* Nb3W2Mo2 in Fmm2, +0.75% biaxial strain in the (001) plane: GGA-PBEsol theoretical energy band gap 0.00 eV